tetragonal Al3SrSi (P4/nmm, No. 129) by DFT (PBEsol) → net moment 0.00 μB per atom
BaSrTi2Si2O10 (Pc) by r2SCAN meta-GGA → net moment 0.00 μB per atom
cubic Ti4Pt3CaO12 (Im-3, No. 204) by HSE06 hybrid DFT → net moment 0.00 μB per atom
orthorhombic Fe2ScSiC (Cmcm, No. 63) by r2SCAN meta-GGA → net moment 0.00 μB per atom
Pb2Ni2O7 (Fd-3m) by r2SCAN meta-GGA → net moment 0.18 μB per atom
monoclinic NbNa2SbO6 (P2_1/c, No. 14) by r2SCAN meta-GGA → net moment 0.00 μB per atom
rhombohedral Al7Ag2Y3 (R-3m, No. 166) by r2SCAN meta-GGA → net moment 0.00 μB per atom
monoclinic Ru2Si2O9 (Cm, No. 8) by r2SCAN+rVV10 → net moment 0.00 μB per atom
trigonal NiLi2TeO6 (P-31c, No. 163) by r2SCAN+rVV10 → net moment 0.00 μB per atom
cubic USc6N8 (Fm-3m, No. 225) by r2SCAN meta-GGA → net moment 0.00 μB per atom
Ca4Sn9Te13 (I4/m) by r2SCAN meta-GGA → net moment 0.00 μB per atom
rhombohedral W2TaTi2C5 (R-3m, No. 166) by r2SCAN meta-GGA → net moment 0.00 μB per atom